Calculated properties

formula, symmetry, case, functional, remark, result
"Si(100)-(2×1), with one OH and one H on each dimer, and every OH on the same side of the row", -, "band of the Mo-Cl stretch of Cl bonded to Mo (mixed with the skeletal bend at Mo bonded to Cl and three O; one mode per cell) at the reacting site before the step O-H* + O-MoO2Cl* → (O)2MoO2* + HCl (earlier: MoO2Cl2 binds at O-H and loses Cl as HCl), 1.2 nm² cell", rev-vdW-DF2, -, harmonic vibrational frequency 437 cm^-1
"zinc-blende-type Zn0.67Mg0.33O alloyed with Ge, with cation-site fractions of 4.17% Ge and 4.17% compensating vacancies", -, "cell and ions relaxed to zero stress, single Zn28Mg16Ge2O48 SQS cell", DFT-LDA, not checked against measurements, a lattice parameter 4.507 Å
"Si2H6 on the N(CH3)2-modified Mo3Si(110) slab (silicon termination, initial N(CH3)2 surface density 3.7 per nm²)", -, cell cross-section 1.35 nm^2, rev-vdW-DF2, "the layer rearranges into a higher form than its reference, and a lower one may exist; an adsorbate has partly split; an adsorbed state may be short-lived; the search may have missed a lower arrangement of the layer", shortest adsorbate-to-substrate Si–Mo bond distance 2.61 Å; shortest Si-Si bond length at the adsorbate/surface interface 2.63 Å; shortest adsorbate-to-substrate H–Mo bond distance 1.81 Å; longest Si–H bond in the adsorbed species 1.66 Å; d_Si–Si of the adsorbed species 2.92 Å
gaseous AlCl2, -, name: aluminium dichloride, binary-encounter-Bethe (BEB) theory on G0W0 levels//ωB97X-D3(BJ), not checked against measurements, total cross section for ionization by electron impact at 10 eV 0.114 Å²; total cross section for ionization by electron impact at 12 eV 0.369 Å²; total cross section for ionization by electron impact at 15 eV 1.78 Å²; total cross section for ionization by electron impact at 20 eV 4.41 Å²; total cross section for ionization by electron impact at 30 eV 7.57 Å²; total cross section for ionization by electron impact at 50 eV 9.73 Å²
Sn3 supported on 4H-SiC(0001) with one H bonded to every surface Si atom, -, "best structure from the search, no reaction with the substrate", rev-vdW-DF2, the same calculation in r2SCAN+rVV10 missed its lab check; the program warned about an electronic state, "E_bind per atom, free-atom reference (positive = stable) 2.00 eV"
amorphous gallium-zinc oxide (1:1 Ga:Zn), -, "O atom (bonded to 3 Ga; 2.88 Å from the defect) at an O vacancy (charge 0; the missing O was bonded to 1 Ga and 2 Zn; nearest metals Ga at 1.4 Å, Zn at 1.5 Å, Zn at 1.8 Å, Ga at 3.3 Å and Ga at 3.4 Å)", r2SCAN meta-GGA, such values missed their lab check; a learned potential made the glass, ¹⁷O quadrupole coupling C_Q (eQV_zz/h) 5.52 MHz; asymmetry ηQ of the quadrupole coupling tensor 0.26
interstitial H near the Ge(001)/GeO2 interface, -, "0.3 Å from interface 2 in a-GeO2, bonded to 1 O for q = +1 and to 1 O for q = -1", TASK, "one site in one model; includes a wider rearrangement of the stack; the H stays a proton, with its electrons on the stack's own atoms; the same calculation in HSE06 missed its lab check", energy of the +1/-1 charge transition level above the valence-band maximum of germanium 0.55 eV
amorphous indium-gallium oxide (2:1 In:Ga), -, "O atom (bonded to 1 In and 2 Ga; 2.08 Å from the defect) at an O vacancy (charge +2; the missing O was bonded to 2 In and 1 Ga; nearest metals Ga at 1.9 Å, In at 2.5 Å, In at 2.8 Å, In at 3.2 Å and In at 3.6 Å)", LAK on r2SCAN geometries, such values missed their lab check; a learned potential made the glass; includes a lasting rearrangement of the glass, ¹⁷O quadrupole coupling C_Q (eQV_zz/h) 5.40 MHz
BiSbTe3, P2/m, "Ag_Bi, chemically ordered alloy, elemental reservoirs (Δμi = 0 for all species)", HSE06 hybrid DFT, an unsure finite-size correction; not checked against measurements, "midgap formation energy 0.25 eV; most stable charge state with the Fermi level at midgap -2 e; formation energy (charge -2, Fermi level at VBM) 0.89 eV"
amorphous In-Ga-Zn-O (In:Ga:Zn = 1:4:1), -, "Ga atom (bonded to 4 O; 3.97 Å from the defect) at an O vacancy with one H 3.1 Å away (charge -1; as H on metal; the missing O was bonded to 3 Ga; the metals nearest to the vacant site are Ga at 1.6 Å, Ga at 2.3 Å, Ga at 2.6 Å, Ga at 3.0 Å and Zn at 3.2 Å)", r2SCAN meta-GGA, "not checked against measurements; a learned potential made the glass; it may ionize in a larger cell; metals trap two of the electrons, and in HSE06 such forms are almost never as stable as charge +1; includes a lasting rearrangement of the glass; without the cell's charged background, about 0.2 eV higher per unit of positive charge; with the core hole its sign may differ", "initial-state chemical shift of the Ga 1s binding energy from its mean in the defect-free film 0.03 eV; Ga 1s binding energy shift without final-state effects, relative to the same atom in the absence of the defect 0.44 eV"
zinc-blende ZnSe, F-43m, Ir on Zn's site, HSE06 hybrid DFT, -, "zero-phonon transition energy for electron capture by the q = +1 defect 1.76 eV; dFC (electron capture, initial charge state +1) 0.29 eV; mean phonon energy of the q → q − 1 electron-capture transition with q = +1 25 meV; Huang–Rhys factor (lower bound) for electron capture in the +1 charge state 11.6; classical barrier for electron capture by multiphonon emission at a center of charge +1 1.82 eV; PL peak position for radiative electron capture by the +1 charge state 1.46 eV"
amorphous indium-gallium oxide (1:2 In:Ga), -, "O atom (bonded to 1 In and 2 Ga; 2.91 Å from the defect) at an O vacancy (charge +2; the missing O was bonded to 2 Ga; nearest metals Ga at 1.9 Å, Ga at 2.7 Å, Ga at 2.8 Å, In at 2.8 Å and Ga at 3.1 Å)", LAK on r2SCAN geometries, such values missed their lab check; a learned potential made the glass, ¹⁷O quadrupole coupling C_Q (eQV_zz/h) 4.62 MHz
the gas-phase protolysis AlF3 + CH3CH2OH → Al(CH3CH2O)F2 + HF, -, -, collision-limit rate theory on ωB97M-V//ωB97X-D3(BJ), "this method missed its lab check on rates; no saddle was found, and the real rate may be far lower; the pair may be trapped as a complex", "upper limit to log₁₀ k at 100 °C (high-pressure limit, k in cm³ molecule⁻¹ s⁻¹) -15.1; upper limit to log₁₀ k at 200 °C (high-pressure limit, k in cm³ molecule⁻¹ s⁻¹) -13.9; upper limit to log₁₀ k at 300 °C (high-pressure limit, k in cm³ molecule⁻¹ s⁻¹) -13.1; upper limit to log₁₀ k at 400 °C (high-pressure limit, k in cm³ molecule⁻¹ s⁻¹) -12.6"
F-for-O substitution in amorphous In-Ga oxide with 1 In to every 5 Ga, -, average over sites, DD-PBE0 + transition-state theory with r2SCAN prefactors, a learned potential made the glass; not checked against measurements; a lower hop is often missed; one hop doesn't show how mobile it is, "log10 of the F hopping rate in s⁻¹ over the lowest barrier, charge state +1, at 100 °C -6.3; log10 of the F hopping rate in s⁻¹ over the lowest barrier, charge state +1, at 250 °C -0.8; log10 of the F hopping rate in s⁻¹ over the lowest barrier, charge state +1, at 400 °C 2.3"
free-standing TiS3 monolayer with Cl on an outer S site, -, -, rev-vdW-DF2, "a carrier spreads over the cell; a lower bound, as the guest's own compounds aren't counted; not checked against measurements", "formation energy in charge state 0, Ti-rich conditions, with Cl in equilibrium with Cl2 gas -1.38 eV; formation energy in charge state 0, S-rich conditions, with Cl in equilibrium with Cl2 gas 0.00 eV"
magnesium oxide, -, "Li_Mg, charge 0, spin 1/2, about C4v symmetry, nucleus: Mg with 6 O at 2.01 to 2.21 Å, 2.21 Å from the atom with the most spin", PBEsol on HSE06 geometries, "HSE06, which gave the structure, may spread the hole too far; the isotropic part lacks core polarization", ²⁵Mg isotropic hyperfine coupling constant 2.24 MHz; axial component b of the ²⁵Mg hyperfine tensor (A∥ = A_iso + 2b) -0.36 MHz
H interstitial near the interface between HfO2 and Ga-terminated GaAs(001), -, "4.4 Å into the amorphous HfO2 from interface 2, the lower cation-terminated (001) face of GaAs against HfO2, bonded to 1 O at charge +1, bonded to 2 Hf at charge -1", TASK, one site in one model; one charge is only metastable; includes a wider rearrangement of the stack; the same calculation in HSE06 missed its lab check, energy of the +1/-1 transition level relative to the valence-band edge of GaAs 1.57 eV
bilayer of GaSe-type Ga2SeTe (Se-Ga-Ga-Te from the bottom) on SnSe2 in AbC AbbA stacking, -, "stacking sequence read from the bottom up, capital letters denote anions, lattice-matched by strain", optB86b-vdW, "not checked against measurements; rough, as the gap is nearly or fully closed", vacuum-aligned VBM (upper-side vacuum) -5.035 eV; energy of the conduction band bottom with the top-side vacuum level set to zero -4.984 eV
amorphous gallium-zinc oxide (1:5 Ga:Zn), -, "Zn atom (bonded to 4 O; to 5 O without the defect; 2.38 Å from the defect) at an O vacancy holding one H (charge +1; as H on metal; the missing O was bonded to 4 Zn; nearest metals Zn at 1.9 Å, Zn at 2.0 Å, Zn at 2.0 Å, Zn at 2.4 Å and Zn at 3.1 Å)", r2SCAN meta-GGA, such values missed their lab check; a learned potential made the glass, ⁶⁷Zn quadrupolar coupling constant C_Q 17.3 MHz; asymmetry ηQ of the quadrupole coupling tensor 0.19
"W thermal ALD process WCl6/1,3-cyclohexadiene on W(110)", -, "doses: 10 Pa for 2 s then 100 Pa for 10 s, with 5 s purges, chd: 1,3-cyclohexadiene", a mean-field microkinetic model on RPBE//rev-vdW-DF2 (worse than guessing on published processes), "this model missed its lab check; no growth of W; that may be false, as this functional puts deposition too far uphill", net growth per cycle of tungsten at a deposition temperature of 300 °C 0.00 atoms/nm²
beta-Ga2O3, C2/m, "Zr on Ga's site next to interstitial H, in its lowest form at each charge", HSE06 hybrid DFT, the pair may not be bound; not checked against measurements, "minimum principal component of the elastic dipole tensor, charge state +2, Fermi level at the valence band maximum (positive for expansion) 10.6 eV; second-largest principal value of the elastic dipole tensor Pij at q = +2 with the Fermi level at the valence band edge (positive sign for expansion) 14.5 eV; maximum eigenvalue of the elastic dipole tensor Pij for q = +2 and EF = E_VBM (positive = expansive) 14.7 eV"
intermediate in the aqueous cleavage of the Si-O bond of Si(OH)3-OGe(OH)3 (a cluster model of SiGe's oxide) by OH⁻ with N(CH3)4⁺, -, "3 further explicit waters, etchant at 1 mol/L, its parts already together, associative path; at this point: adduct", B3LYP-D4/C-PCM, -, r(Si–O_leaving) 1.782 Å
aluminum arsenide, -, "Zn_Al, charge -1, atom: Al with 4 As at 2.43 to 2.47 Å, 4.0 Å from the defect", r2SCAN ΔSCF, "such values missed their lab check, which had only other elements; one k-point can split like atoms by about 0.3 eV", binding-energy shift of the Al 2p photoemission peak from its position in the defect-free material -0.37 eV; initial-state contribution to the Al 2p core-level shift relative to the perfect crystal -0.37 eV; final-state contribution to the Al 2p core-level shift relative to the perfect crystal 0.00 eV
"•N≡Ga3 dangling bond with an added F, near the interface of Si3N4 on polar-face GaN", -, "1.0 Å from the Si3N4/N-face GaN(000-1) interface (interface 2), on the GaN side", HSE06 hybrid DFT, one site in one model; a lower structure may be missing; the passivant doesn't stay bonded at the defect; the defect moves or rebonds away from this site; a nearby site is lower; a lower state of another sort isn't counted; its depth differs with its charge; this method missed its lab check, energy of the 0/-1 transition level relative to the valence-band edge of GaN 1.04 eV